Calculated properties

Compound & Symmetry & System & Theory & Remark & Result & measured \\
\hline
rhombohedral LaFeO$_3$ & - & - & PBEsol & - & near-Fermi-level density of states (DOS, window half-width ≈ 0.2 eV) 0.535 states/eV per atom; spin polarization around the Fermi energy -62.51 %; highest spin magnetic moment among all atomic sites 2.499 μ_B & LaFeO3 (Pnma): ordered moment = 4.6 μB (for Fe) \\
SnBiF$_5$ & C2/c, no. 15 & - & SevenNet-0 (machine-learned potential) & without LO-TO splitting & ω$_{max}$(Γ) 469 cm-1 & - \\
CaAg$_4$Sb$_2$ & R$\bar{3}$m, no. 166 & - & rSCAN & doubtful: it includes the strain energy of another functional's geometry & ΔE$_f$ -0.31 eV/atom & - \\
Pb$_5$C$_3$Ge$_2$ & I$\bar{4}$m2, no. 119 & - & HSE06 & doubtful & near-Fermi-level density of states (DOS, window half-width ≈ 0.2 eV) 0.123 states/eV per atom & - \\
Ta$_3$NbRh$_4$In$_2$ & Amm2, no. 38 & - & optPBE-vdW & - & ΔE$_f$ -0.38 eV/atom & - \\
Lu$_4$InGaN$_6$ & P2/m, no. 10 & - & PBEsol & - & frequency of the lowest Γ-point optical mode (negative values denote imaginary frequencies) 48.42 cm-1 & - \\
AgZr$_6$Al & P4/mmm, no. 123 & in the MgZr$_6$Al lattice & r2SCAN & - & electrical resistivity at 300 K 92.9 micro-ohm cm & - \\
MoN$_2$ & P6$_3$/mmc, no. 194 & uniaxially strained by -2.4% along [11$\bar{2}$0] & PET-OMAD-S (machine-learned potential) & - & directionally averaged lattice thermal conductivity κ$_L$ at 300 K 101.6 W/(m·K); lattice thermal conductivity perpendicular to the c axis at 300 K 95.15 W/(m·K); c-axis lattice thermal conductivity at 300 K 114.5 W/(m·K); isotropic average of the lattice thermal conductivity tensor at 300 K in the absence of isotopic disorder 142.1 W/(m·K) & - \\
Sn$_2$MoS$_3$Te$_3$ & P3m1, no. 156 & - & HSE06 & - & calculated energy band gap 0.00 eV & - \\
Ga5PAs4 & Imm2 & - & PBEsol & - & bulk modulus K 72 GPa & - \\
Ga3Te2 & C2/m & - & r2SCAN & doubtful: two programs disagree under PBEsol & ρ$_{calc}$ 6.200 g/cm³ & - \\
Cu2Al3 & P-3m1 & - & EAM (force field) & - & frequency of the lowest Γ-point optical mode (negative values denote imaginary frequencies) 179.0 cm-1 & - \\